Calculations on a single O2 molecule in an interstitial position in low-density (5.24 g/cm³) amorphous InGaZnO4 (0 charge state, spin-triplet O2 molecule, neither O coordinated to a metal) with r2SCAN meta-GGA (remark: a learned potential made the glass) yield an interatomic distance in the O–O bond of 1.206 Å, an ω_max of the defect (harmonic, host fixed) of 1605 1/cm and a mean atoms-in-molecules (AIM) charge of that oxygen of -0.01 e.